Calculated properties

wurtzite GaN alloyed with B at 8.33% of the cation sites, (0001) thin film, in-plane biaxial strain -2%, one Ga44B4N48 quasirandom supercell, homogeneous ferroelectric switching along the path through the planar h-BN-like configuration / LDA (remark: the same calculation in r2SCAN+rVV10 missed its lab check; real films switch at far lower fields) / intrinsic coercive field from the path's steepest slope (forward) 52.8 MV/cm / intrinsic coercive field from the path's steepest slope (backward) 52.9 MV/cm
polar orthorhombic (Pca21) Hf0.5Zr0.5O2 with Y on 6.25% of the cation sites and compensating vacancies on 1.56% of the O sites, (111) film with εxx = εyy = 0% in the film plane, one Hf15Zr15Y2O63 SQS supercell, all polar units switched together via the tetragonal phase / PBEsol (remark: the same calculation in r2SCAN+rVV10 missed its lab check; real films switch at far lower fields) / intrinsic coercive field from the path's steepest slope (forward) 10.2 MV/cm / intrinsic coercive field from the path's steepest slope (backward) 8.6 MV/cm
polar orthorhombic Hf0.5Zr0.5O2 (space group Pca2₁), (111) film with εxx = εyy = -2% in the film plane, one Hf16Zr16O64 SQS supercell, all polar units switched together via the tetragonal phase / LDA (remark: the same calculation in r2SCAN+rVV10 missed its lab check; real films switch at far lower fields) / intrinsic coercive field from the path's steepest slope (forward) 12.1 MV/cm / intrinsic coercive field from the path's steepest slope (backward) 12.9 MV/cm
wurtzite ZnO alloyed with Be at 4.17% of the cation sites, fully relaxed, one Zn46Be2O48 SQS, uniform switching through the layered hexagonal (P6_3/mmc) structure / r2SCAN+rVV10 (remark: this method missed its lab check; real films switch at far lower fields) / intrinsic coercive field from the path's steepest slope (forward) 20.3 MV/cm / intrinsic coercive field from the path's steepest slope (backward) 20.3 MV/cm